freestanding ZrO2 membrane with (001) faces and 6 cation layers, derived from the polar oIII polymorph (Pca2_1), polar axis c, 1×2 cell, with 2 × (OH⁻ added on the positive face and H⁺ added on the negative face) per 53 Å² cell
functional: HSE06 on r²SCAN+rVV10 geometries
remark: not checked against measurements; sensitive to the arrangement of H; the k-mesh can miss a band edge
ionisation energy (polarization's positive face): 7.53 eV
ionisation energy (polarization's negative face): 6.52 eV
electron affinity (polarization's positive face): 2.36 eV
electron affinity (polarization's negative face): 1.36 eV
theoretical band gap (counting any surface states): 5.17 eV

a free-standing (112) film of 8 cation layers cut from tetragonal (P42/nmc) HfO2, indexed on a 3.6 × 3.6 × 5.2 Å cell, with 3 × (O added as a peroxide) on each face per 36 Å² cell
functional: r²SCAN+rVV10
remark: the same calculation in HSE06 missed its lab check; it may have no barrier to the lower form; only metastable; the k-mesh can miss a band edge
ionisation energy (from the bulk band edge, mean of both faces): 8.70 eV

a free-standing (011) film of 8 cation layers cut from monoclinic (P21/c) Hf0.5Zr0.5O2, Hf and Zr in alternate planes, at -3% biaxial strain, bare
functional: r²SCAN+rVV10
remark: the same calculation in HSE06 missed its lab check; the k-mesh can miss a band edge
ionisation energy (from the bulk band edge, face with the higher vacuum level): 7.62 eV
ionisation energy (from the bulk band edge, face with the lower vacuum level): 7.53 eV